Calculated properties

| compound | space group | method | remark | formation energy from the elements [eV per atom] |
|---|---|---|---|---|
| monoclinic TiPtS2Se2 | No. 12 | vdW-DF-C09 | - | -0.86 |
| monoclinic Be8FeSi4 | No. 12 | GGA-PBE | - | 0.26 |
| tetragonal SiGe | No. 119 | GGA-PBEsol | - | 0.22 |
| rocksalt SnP | No. 225 | r²SCAN | - | 0.00 |
| monoclinic VSn3S8 | No. 10 | PBE+D3(BJ) | - | -0.57 |
| Pt3IrGeSi3 | Pm | optB88-vdW | doubtful: it includes the strain energy of another functional's geometry | -0.56 |
| Hg5Se4Te | I-4m2 | LDA | doubtful: it includes the strain energy of another functional's geometry | -0.17 |
| triclinic InGaAs2 | No. 1 | PBEsol+D3(BJ) | doubtful: it includes the strain energy of another functional's geometry | -0.16 |